[r2SCAN ΔSCF] 2H-WSe₂, Mo at the W position, 2H polytype, at the measured lattice, charge 0, atom: W with 6 Se at 2.52 to 2.53 Å, 3.3 Å from the defect (remark: such values missed their lab check, which had only other elements): W 4f core-level shift (CLS) referenced to the ideal bulk crystal = 0.01 eV, initial-state contribution to the W 4f core-level shift relative to the perfect crystal = 0.01 eV, final-state term of the W 4f CLS (referenced to the defect-free bulk) = 0.00 eV